1. Zr<sub>4</sub>PdAu (Cmmm): SevenNet-l3i5 (machine-learned potential) bulk elastic modulus 114 GPa
2. CdZn<sub>2</sub>Se<sub>2</sub>S (Cc): PET-MAD-S 1.6 (machine-learned potential) bulk elastic modulus 60 GPa
3. CaSO<sub>4</sub> (Cmcm): DFT-PBEsol bulk elastic modulus 47 GPa [measured: bulk modulus = 52.2 GPa (orthorhombic, single crystal, 298 K, Reuss value from single-crystal elastic constants)]
4. Ba2InGa3 (Cm): DFT-PBEsol bulk elastic modulus 38 GPa
5. NaBVO<sub>4</sub> (I-4): MACE-MPA-0 (machine-learned potential) bulk elastic modulus 54 GPa
6. HfAl<sub>7</sub> (Fm-3m): DFT-HSE06 bulk elastic modulus 94 GPa
7. YIr2B2C (I4/mmm): DFT-PBEsol bulk elastic modulus 244 GPa
8. MoNiAl2 (P4/mmm): DFT-HSE06 bulk elastic modulus 179 GPa
9. CaMgScIn (F-43m): DFT-PBEsol bulk elastic modulus 48 GPa
10. L12 VNi<sub>3</sub>: SevenNet-l3i5 (machine-learned potential) bulk elastic modulus 219 GPa
11. La2PtAgZn4 (Amm2): DFT-PBEsol bulk elastic modulus 86 GPa
12. ScAl<sub>4</sub>N<sub>5</sub> (I-4m2): MACE-MPA-0 (machine-learned potential) bulk elastic modulus 180 GPa
13. Sb<sub>3</sub>O<sub>4</sub>Br (P4/mmm): DFT-PBEsol bulk elastic modulus 76 GPa
14. Hf4Al (I4/m): HISS bulk elastic modulus 109 GPa
15. MgPtCuIn (F-43m): DFT-PBEsol bulk elastic modulus 123 GPa
16. YNiSi (P4/nmm): DFT-PBEsol bulk elastic modulus 106 GPa